L12 NbRu3 [Pm-3m] by GGA-PBEsol -> density of states within about 0.2 eV of the Fermi energy 1.108 states/eV per atom, mean Fermi velocity ⟨v_F⟩ 4.838 10⁵ m/s, shear modulus (VRH average) 147.6 GPa, polycrystalline Young's modulus (Hill) 379.8 GPa, elastic stiffness constant C11 434.7 GPa, elastic stiffness constant C12 227.4 GPa
B2 RhIn, +0.5% biaxial strain in the (110) plane by OFR2 -> density of states within about 0.2 eV of the Fermi energy 0.602 states/eV per atom, mean Fermi velocity ⟨v_F⟩ 3.802 10⁵ m/s, energy relative to the unstrained structure 0.441 meV/atom, ⟨σ_∥⟩ (tension positive) 1.087 GPa